Nb2O5 (amorphous), reaction Nb-O + H2O → Nb-OH + H-O of one molecule with one Nb-O bond, for cleavage of one 3.99 Å bond selected for a low transition-state energy, where the attacked Nb has 6 O neighbors and the departing O has 2 Nb neighbors, with angles of 55° and 167° to the bond at that O / r2SCAN+rVV10 (remark: a learned potential made the glass; the molecule splits at another bond first; the attacked bond doesn't fully break) / calculated gap of the cell at Γ (in the product) 3.11 eV
monoclinic HfO2 in #14, complex formed by substitutional Ti on the Hf site and a missing O atom, charge -2, spin 1, on the O site with 4 Hf at a mean 2.20 Å, about C1 symmetry, nucleus: O with 2 Hf at 1.98 to 2.04 Å and 1 Ti at 2.17 Å, 2.17 Å from the atom with the most spin / DD-PBE0 on HSE06 geometries (remark: the sign means little, as η is near 1) / quadrupole coupling eQVzz/h of ¹⁷O 0.60 MHz
dried non-crystalline SiO2 featuring exposed, strained Si sites and free OH groups at an areal density of 1.4 nm⁻², reaction O-H* + HfCl4 → O-HfCl3* + HCl at a full inhibitor layer of aniline (bound by aniline → C6H6N* + H*; 1.4 per nm²), less one molecule per cell,, simulation cell cross-section 1.45 nm² / rev-vdW-DF2//r2SCAN+rVV10 (remark: not checked against measurements; one patch of a glass that a learned potential made; the slab has a lower form) / transition-state energy (relative to the separated reactants) -0.08 eV / activation barrier (from the adsorbed state) 1.13 eV / shift of the transition-state energy by the inhibitor (inhibited less uninhibited surface, each at its best site) 0.13 eV / reaction energy (from the separated reactants to the adsorbed products) -0.61 eV / reaction energy (from the separated reactants to the separated products) -0.15 eV
a shorted capacitor of polar (Pca21) HfO2 (001) between V-ended VN(111) electrodes, 8 cation planes thick, rock-salt VN strained to fit the film, abrupt single-domain model, polarization counted from cubic fluorite / spin-polarized r2SCAN+rVV10 on geometries relaxed without spin (remark: the same calculation in r2SCAN+rVV10 missed its lab check; includes any change in the interface's bonding) / change in the electron barrier on polarization switching (pointing away from the electrode minus toward it) -0.34 eV
Ni/Si-terminated NiSi(111) with adsorbed cyclo-C(CH2CH3)(SiI)CHCHCHCH / rev-vdW-DF2 (remark: this method missed its lab check) / formation energy (against CH4(g), SiH4(g), HI(g) and H2(g)) 4.17 eV
InP in #216, under uniaxial tension along [210], all other stress components relaxed / r²SCAN / transverse strain (along [001], at 1% tensile strain) -0.5 % / transverse strain (along [001], at 2.5% tensile strain) -1.2 % / transverse strain (along [001], at 5% tensile strain) -2.3 % / transverse strain (along [001], at 7.5% tensile strain) -3.6 % / transverse strain (along [001], at 10% tensile strain) -4.9 % / transverse strain (along [001], at 12.5% tensile strain) -6.4 %
H-transfer step from adsorbed CH3 to the Ru(10-11) surface, CH3* → CH2* + H* / RPBE//rev-vdW-DF2 (remark: not checked against measurements) / reaction energy (each species adsorbed separately) -0.23 eV
(001)-oriented polar orthorhombic ZrO2 (space group Pca2_1) between short-circuited (111)-oriented copper electrodes, 8 cation planes thick, fcc Cu strained to fit the film, abrupt single-domain model, polarization counted from cubic fluorite, at the interface that the polarization points toward / r2SCAN+rVV10 (remark: not checked against measurements; the film reconstructed here) / distance from the film's outermost cations to the electrode's first plane 2.58 Å / buckling of the electrode's first plane 0.46 Å / Bader charge of the nearer half of the electrode -1.88 e/nm² / mean Bader charge of the film's outermost O -1.28 e / greatest height of the film's O beyond its outermost cations 0.46 Å
the gas-phase ion-pair formation e⁻ + In(OiPr)2 → In(OiPr)⁻ + OiPr⁺ (rearranged) + e⁻ / r2SCAN-D4//ωB97X-D3(BJ) (remark: not checked against measurements) / thermochemical threshold energy at 0 K 6.69 eV
MoP in #187, free-standing 1.75 nm thick (0001) film, 11 atomic layers thick, Mo-terminated top and bottom, top side covered with 5.5 ordered H adatoms per nm², current in the [1-100] direction at 300 K / PBEsol + non-self-consistent spin-orbit coupling on rescaled r2SCAN geometries (remark: not checked against measurements) / ballistic conductance per width (Fermi level shifted by -0.2 eV) 13.9 G₀/nm / ballistic conductance per width (Fermi level shifted by -0.1 eV) 12.8 G₀/nm / ballistic conductance per width (Fermi level shifted by +0.1 eV) 12.9 G₀/nm / ballistic conductance per width (Fermi level shifted by +0.2 eV) 13.1 G₀/nm
4H-CSi, vacancy-mediated Te diffusion on the Si sublattice, path: the lowest for long-range travel within one plane, charge +1 / DD-r2SCAN (remark: a rival form or path lies close; not checked against measurements) / migration volume (positive if pressure raises the barrier) 12.1 Å³
brookite TiO2 supercell of 16 formula units with 2 Ti replaced by Y and 1 O removed, lowest-energy configuration found, zero stress, space group P1 / r2SCAN+rVV10 (remark: not checked against measurements; the brookite cell is partly reconstructed; the brookite cell's phonons weren't tested) / mean bond length of Ti 1.922 Å / effective coordination number of Ti 5.3 / mean bond length of Y 2.241 Å / effective coordination number of Y 6.1
gaseous Mn(O2CH)⁻, sextet, anion of: (formato)manganese / ωB97X-D3(BJ) / Hirshfeld charge on the Mn atom -0.38 e / Hirshfeld charge on the formato ligand -0.62 e / Hirshfeld spin population on the Mn atom 4.93 / Hirshfeld spin population on the formato ligand 0.07
C in Fd-3m, Mg on C's site, charge +1, spin 3/2, about Td symmetry, nucleus: C with 4 C at 1.52 to 1.55 Å, 2.31 Å from the atom with the most spin, mean of 12 alike / HSE06 / principal ¹³C hyperfine value (smallest in size) 7.21 MHz / principal ¹³C hyperfine value (middle in size) 7.32 MHz / principal ¹³C hyperfine value (largest in size) 13.1 MHz / core-polarization part of the isotropic ¹³C hyperfine coupling -1.83 MHz
splitting of chemisorbed CHNH into adsorbed HCN and a hydrogen adatom on Si-terminated WSi2(112) with the tetragonal structure / RPBE//rev-vdW-DF2 (remark: not checked against measurements; the surface itself rearranges) / reaction energy (each species adsorbed separately) -0.17 eV
NiAl in Pm-3m, Ni vacancy / r2SCAN + dilute-defect thermodynamics (remark: not checked against measurements) / effective formation energy at low temperature (stoichiometric crystal) 0.68 eV
AlAs in #216, under uniaxial tension along [111], all other stress components relaxed / r²SCAN / strain energy (at 1% tensile strain) 1.0 meV/atom / strain energy (at 2.5% tensile strain) 6.1 meV/atom / strain energy (at 5% tensile strain) 23.9 meV/atom / strain energy (at 7.5% tensile strain) 52.3 meV/atom / strain energy (at 10% tensile strain) 89.7 meV/atom / strain energy (at 12.5% tensile strain) 134.3 meV/atom
Cl-covered Si0.5Ge0.5(100) surface (2×1, 1 Cl on each dimer atom), etch step (*GeCl)(*Si)2SiCl + HCl(g) → (*Si)2SiCl2 + *GeHCl (HCl breaking the Si-Ge dimer bond), Si site, nearest neighbors before the step: Cl 2.05 Å, Si 2.34 Å, Si 2.36 Å, Ge 2.47 Å, bond broken: 2.47 Å, cell area: 1.22 nm² / r2SCAN+rVV10 (remark: one random arrangement of the alloy) / zero-point correction to the activation barrier (from the adsorbed state) -0.07 eV / zero-point correction to the transition-state energy (relative to the separated reactants) -0.04 eV / zero-point correction to the adsorption energy before reaction 0.03 eV / zero-point correction to the reaction energy (from the separated reactants to the product) 0.06 eV
AlN, Al self-interstitial, charge -1, atom: N with 4 Al at 1.82 to 1.87 Å, 3.4 Å from the defect / HSE06 ΔSCF on r2SCAN geometries (remark: such values missed their lab check) / core-level N 1s binding-energy shift (relative to the perfect crystal) -1.03 eV
bare platinum(111), reaction BuPO3H2 → O2P(OH)Bu* + H* (by O-H scission; BuPO3H2 = butylphosphonic acid), 1.07 nm² slab cell, gas phase at 10 Pa / transition-state theory on r2SCAN+rVV10 (remark: this method missed its lab check on sticking probabilities; its electronic state is in doubt) / Arrhenius activation energy of the reaction from the adsorbed state (250 °C) 0.55 eV / log10 of the prefactor of the reaction from the adsorbed state in s⁻¹ (250 °C) 12.8 / log10 of the rate constant of the reaction from the adsorbed state in s⁻¹ (250 °C) 7.4 / log10 of the reverse rate constant in s⁻¹ (250 °C) 7.8 / log10 of the reaction probability per collision (250 °C) 0.0
gaseous YH2(NH2)⁻, doublet, anion of: amidodihydridoyttrium / ωB97X-D3(BJ) / Y-H distance (center to ligand) 2.061 Å / Y-N distance 2.165 Å / H-Y-H angle 111 degrees / H-Y-N angle 108 degrees
Ta at the Σ5 (210)[001] symmetric tilt grain boundary in fcc Rh, substituting for Rh, 3.1 solute atoms per nm² / r2SCAN + Landauer transport (remark: this method missed its lab check on pure metals' clean boundaries; may not be converged) / specific resistance added to the clean boundary's 0.169 fΩ m² / specific resistance 0.478 fΩ m² / mean electron reflection probability 53.0 % / Landauer conductance per area 1.108 ×10¹⁵ S/m²
a shorted capacitor of tetragonal (P4mm) PbTiO3 (001) between Co-ended CoAl(001) electrodes, 17 cation planes thick, ending in PbO, CsCl-type CoAl strained to fit the film, abrupt single-domain model / r2SCAN+rVV10 (remark: not checked against measurements; carriers spilled into the film in r2SCAN+rVV10, so barriers and fields reflect a pinned band edge, not the interface) / out-of-plane zero-field polarization of the structure in the film's middle 83.0 μC/cm²
a free-standing (011) film of 12 cation layers cut from polar orthorhombic (Pca21) ZrO2, polar axis c, 1×2 cell, with 1 × (O²⁻ added on the positive face and O²⁻ taken off on the negative face) per 76 Å² cell / r2SCAN+rVV10 (remark: not checked against measurements) / mean cation Bader charge in cation layer 7 (counted from the polarization's positive face) 2.68 e / mean cation Bader charge in cation layer 8 (counted from the polarization's positive face) 2.68 e / mean cation Bader charge in cation layer 9 (counted from the polarization's positive face) 2.68 e / mean cation Bader charge in cation layer 10 (counted from the polarization's positive face) 2.67 e / mean cation Bader charge in cation layer 11 (counted from the polarization's positive face) 2.67 e / mean cation Bader charge in cation layer 12 (counted from the polarization's positive face) 2.60 e
GaCl3/monolayer MoS2, freestanding, associative (non-dissociative) adsorption at 0.72 nm⁻² / r2SCAN+rVV10 (remark: not checked against measurements; counts from the monomer, though the vapour can be largely dimers) / adsorption energy (negative if bound) -0.66 eV
TaCl5 on fluorinated wurtzite ZnO(10-10) with 11.9 F/nm², coverage 0.75 per nm², reacted: split into TaCl4 (on F, O and Zn) and Cl (on Zn), 1 Ta-Cl bond opened / rev-vdW-DF2//r2SCAN+rVV10 (remark: not checked against measurements; the surface is metastable, as it has a lower form; other products may be lower) / reactive adsorption energy from the gas (negative if exothermic) -1.82 eV
a-InGaZnO4 (low density, 5.53 g/cc), Ga atom (bonded to 4 O; 3.19 Å from the defect) at an O vacancy holding one H (charge -1; as H on metal; the missing O was bonded to 2 In and 1 Ga; nearest metals In at 1.4 Å, In at 2.1 Å, Ga at 2.7 Å, Ga at 3.2 Å and Zn at 3.2 Å) / LAK on r2SCAN geometries (remark: such values missed their lab check; a learned potential made the glass; it may ionize in a larger cell; metals trap two of the electrons, and in HSE06 such forms are almost never as stable as charge +1) / quadrupole coupling C_Q of ⁷¹Ga -11.2 MHz
Si-site Zn in the (112)[1-10] symmetric tilt GB of MoSi2 (C11b), areal solute density 1.22 atoms/nm² / r2SCAN + Landauer transport (remark: this method missed its lab check on pure metals' clean boundaries; may not be converged; sensitive to the cell, as the crystal has few channels) / specific resistance added to the clean boundary's 10.7 fΩ m² / specific resistance 25.6 fΩ m² / mean electron reflection probability 76.8 % / Landauer conductance per area 0.03007 ×10¹⁵ S/m²
Si_Al substitutional defect at the Al3Sc(111)/Ru(0001) coincidence-lattice interface, solute coverage 1 atom per 0.87 nm², 3:13 coincidence cell, 16.1° rotation, Ru strained 2.7% and 2.7% / r²SCAN (remark: not checked against measurements; an idealized interface, with no sites tried inside the Ru; the conductor would break within itself first) / free-surface segregation energy from a substitutional site in bulk Al3Sc (negative if bound) (solute on the Ru fracture surface) -0.40 eV
non-crystalline Si3N4 with 4.3 surface NH2 and 4.3 surface NH per square nanometer, reaction N-H* + Mo(C6H6)2 → N-Mo(C6H6)(C6H6·H)*, 1.16 nm² slab cell, gas phase at 10 Pa / transition-state theory on HSE06-D3(BJ)//r2SCAN+rVV10 (remark: r2SCAN+rVV10 missed its lab check on sticking probabilities; a lower path may exist; a structure isn't fully relaxed; an approximate top, which may be no true saddle; its edge-sharing tetrahedra may be unusually reactive; one patch of a glass that a learned potential made; the product can fall back, so it assumes a further step that takes 1 s; the slab has a lower form) / log10 of the net rate per site in s⁻¹, ignoring competing reactions (150 °C) -17.9 / log10 of the net rate per site in s⁻¹, ignoring competing reactions (250 °C) -17.2 / log10 of the net rate per site in s⁻¹, ignoring competing reactions (350 °C) -16.6 / log10 of the net rate per site in s⁻¹, ignoring competing reactions (450 °C) -16.2
Al adatom on Al-terminated D023 Al3Zr(112), unreconstructed, termination with the lowest surface energy / RPBE (remark: the same calculation in r2SCAN missed its lab check on pure metals' adatoms) / migration barrier (along [-110]) 0.33 eV / activation energy of diffusion, formation plus migration (along [-110], stoichiometric crystal at 300 °C) 0.81 eV / migration barrier counted from the lowest metastable state on its path (along [-110]) 0.29 eV / migration barrier (across [-110]) 1.01 eV / activation energy of diffusion, formation plus migration (across [-110], stoichiometric crystal at 300 °C) 1.49 eV
AsGa in #216, interstitial H at the antiphase boundary on (110), after an in-plane translation from the ideal structure, charge state +1, relative to its most stable bulk site / PBEsol on rescaled r2SCAN geometries (VASP) (remark: not checked against measurements) / site energy (0.0 Å from the fault's middle, beside 2 Ga) -0.638 eV